{"compound": "cubic NiRb₂F₆", "space_group": "Fm3̄m, #225", "method": "r2SCAN meta-GGA", "me* [m_e]": 3.86}
{"compound": "tetragonal SnHfTe₄", "space_group": "I4̄, #82", "system": "biaxially strained by -1.2% in the (001) plane", "method": "CHGNet 0.3.0 (machine-learned potential)", "volume [A^3/atom]": 41.3}